Simulation summary

Q: What does RPBE+D3 give for a neutral vacant Te site (site 2 of 4) in a sheet of ordered BiSbSe0.5S0.5Te2 (supercell size: 20 atoms) (remark: doubtful)?
A: The work function Φ is 4.8 eV.

Q: What does GGA-PBEsol give for the (11-20) surface plane of Li2Si (R-3m) (t_film = 4.3 Å)?
A: The work function Φ is 3.1 eV.

Q: What does r²SCAN give for the (010) surface of Ti2CN (Pmmn) (6.4 Å film)?
A: The work function Φ is 3.3 eV.

Task: estimate the GGA-PBEsol result for the (11-20) surface plane of NiCo2Mo2Si4 (P3m1) (t_film = 3.7 Å).
Answer: work function Φ 4.6 eV

Task: estimate the GGA-PBEsol result for the (0001) surface plane of hexagonal niobium disilicide (t_film = 6.6 Å).
Answer: work function Φ 4.1 eV
In experiments on NbSi2 (P6222), the work function is 4.34 eV.

Task: estimate the GGA-PBEsol result for the (1 0 0) surface plane of MnTaSi4 (C2/m) (t_film = 7.8 Å).
Answer: work function Φ 4.7 eV

Task: estimate the GGA-PBE result for the (100) surface of WReCo2P2 (Pmn21) (3.8 Å film).
Answer: work function Φ 4.9 eV

Task: estimate the GGA-PBE result for the (11-20) surface plane of ZrSiC2 (R3m) (t_film = 4.9 Å).
Answer: work function Φ 3.2 eV